With r2SCAN, we obtain for Ta3W2C5 [R-3m] (+1.5% biaxial strain in the (0001) plane) a lattice strain perpendicular to the (0001) planes of -1.116 %. With PBE, we obtain for AlGa₂N₃ [R3] ((0001) plane strained biaxially by +1.2%) a lattice strain perpendicular to the (0001) planes of -0.560 %. Calculations on CuAg₂Co₃ [P3m1] ((0001) plane strained biaxially by +1.6%) with PBE yield a lattice strain perpendicular to the (0001) planes of -1.252 %. With rev-vdW-DF2, we obtain for PbGeMo₂Te₆ [R3] ((0001) plane strained biaxially by +3%) a lattice strain perpendicular to the (0001) planes of -4.042 %. With PBE, we obtain for TiMoN2 [P-3m1] (+0.5% biaxial strain in the (0001) plane) a lattice strain perpendicular to the (0001) planes of -0.230 %. With PBEsol, we obtain for IrPd [R3̄m] ((0001) plane strained biaxially by -1.2%) a lattice strain perpendicular to the (0001) planes of 0.846 %. Calculations on α-germanium telluride [R3m] ((0001) plane strained biaxially by -1.6%) with PBEsol yield a lattice strain perpendicular to the (0001) planes of 1.504 %. Calculations on silver arsenide [P6₃cm] ((0001) plane strained biaxially by +4.5%) with PBEsol yield a lattice strain perpendicular to the (0001) planes of -3.959 %. Calculations on Ni3CuAl4 [R-3m] (+1% biaxial strain in the (0001) plane) with PBEsol yield a lattice strain perpendicular to the (0001) planes of -0.457 %. With r2SCAN, we obtain for Sc₃GaO₆ [R3] ((0001) plane strained biaxially by -2%) a lattice strain perpendicular to the (0001) planes of 1.879 %. Calculations on MoTiSe₂Te₂ [P6̄m2] ((0001) plane strained biaxially by -0.8%) with PBE+D3(BJ) yield a lattice strain perpendicular to the (0001) planes of 0.442 %. With PBE+D3(BJ), we obtain for Sn₃V₂S₈Se₂ [P3m1] ((0001) plane strained biaxially by +1.5%) a lattice strain perpendicular to the (0001) planes of -1.729 %. With PBE, we obtain for wurtzite magnesium telluride [P6₃mc] ((0001) plane strained biaxially by -1.5%) a lattice strain perpendicular to the (0001) planes of 1.247 %. Calculations on alpha-NaS [P-62m] (+0.8% biaxial strain in the (0001) plane) with PBE yield a lattice strain perpendicular to the (0001) planes of -0.266 %. With rVV10, we obtain for CrNbS4 [P-6m2] (+0.5% biaxial strain in the (0001) plane) (remark: doubtful) a lattice strain perpendicular to the (0001) planes of -0.141 %. Calculations on W2MoN3 [P3m1] (-1% biaxial strain in the (0001) plane) with PBE yield a lattice strain perpendicular to the (0001) planes of 0.694 %.